With HSE12, we obtain for ordered Cd0.25Mg0.75Se0.5S0.25Te0.25 [Cm] a computed VBM–CBM gap of 2.77 eV.